First-principles data

1. Ga2Al3BAs6 (Cm), +2.4% biaxial strain in the (010) plane, other dimensions held: r2SCAN me* 0.15 mₑ
2. intermetallic MnFe₃ (P6₃/mmc): PBEsol (remark: doubtful) compression modulus 244 GPa
3. sodium iridium fluoride Na₂IrF₆ (P3̄1m), at a pressure of 5 GPa: LDA (remark: doubtful: it relaxed to a cell whose proportions differ from the given one's by over 8%) theoretical bandgap 0.00 eV
4. ordered AlP₀.₅As₀.₅ (R3m): HSE06 energy relative to the ordered I4̄2d structure 5.238 meV per atom
5. SnGeSSe3 (P21/m), +4.5% biaxial strain in the (100) plane, other dimensions held: B1WC theoretical bandgap 1.13 eV
6. S (C2/c), at a pressure of 2 GPa: HSE06+D3 theoretical Eg^dir 3.289 eV, harmonic mean of the directional hole effective masses 1.550 mₑ
7. Ge3 Sc2 Se3 Te3 (R3m): LDA electronic DOS in a window of about ±0.4 eV centered on the Fermi energy 0.234 states/eV per atom
8. ullmannite-type IrBiSe, -0.8% uniaxial deformation along [111]: DD-r²SCANH theoretical bandgap 0.99 eV
9. Ge1 Hg1 O6 Te1 (P312): SCAN harmonic mean of the directional hole effective masses 0.926 mₑ
10. intermetallic Ta₄IrCu₃ (Pmmm), +1.5% uniaxial deformation along [010]: PBEsol atomic volume 14.8 Å³ per atom
11. Pt1 S3 Se1 Zr1 (Pm): GW (G0W0 from HSE06) strong-absorption edge at α = 10 × 10⁴ cm⁻¹ 2.342 eV, reflectance at 589 nm 34.23 %, index of refraction at 589 nm 3.810, extinction coefficient κ (λ = 589 nm) 0.186, index of refraction at 193 nm 2.403, extinction coefficient κ (λ = 193 nm) 1.941
12. intermetallic Fe₂Ni (Immm): PBEsol+DMFT largest screened d-shell local moment in the paramagnetic phase 1.609 μ_B, highest instantaneous on-site magnetic moment of the d electrons 2.307 μ_B, QP mass enhancement 3.402